Simulation summary

DFT (PBEsol) run on tetragonal Hg2GeSiAs4 in #82 finished: cell volume per atom = 24.5 Å³/atom
PET-OMat-S (machine-learned potential) run on rhombohedral ordered Mg0.5Hg0.5Te in #160 finished: cell volume per atom = 35.7 Å³/atom
rVV10 run on trigonal HfSnS2Te2 in #156, uniaxially strained by +3% along [11-20] finished: cell volume per atom = 28.3 Å³/atom
r2SCAN+rVV10 run on trigonal LaMnNbO6 in #149 finished: cell volume per atom = 13.0 Å³/atom
HSE06+D3(BJ) run on orthorhombic AgHSe in #39, +3% biaxial strain parallel to (100) (remark: doubtful: it relaxed to a cell whose proportions differ from the given one's by over 8%) finished: cell volume per atom = 20.1 Å³/atom
r2SCAN+D3(BJ)-ATM run on tetragonal ordered CdS0.2Se0.8 in #119 finished: cell volume per atom = 27.8 Å³/atom
TM run on hexagonal MgNiP in #187 finished: cell volume per atom = 14.4 Å³/atom
r2SCAN meta-GGA run on triclinic BeZn3Cd2S4Se2 in #1 finished: cell volume per atom = 21.2 Å³/atom